According to Stillinger-Weber (force field), Zn3S2Te [R3, rhombohedral] has a shear modulus (Hill average) of 35.44 GPa, a Young's modulus (Hill average) of 94.25 GPa, an elastic constant C11 of 156.5 GPa, an elastic constant C12 of 80.85 GPa, an elastic constant C13 of 58.13 GPa and an elastic constant C33 of 131.1 GPa.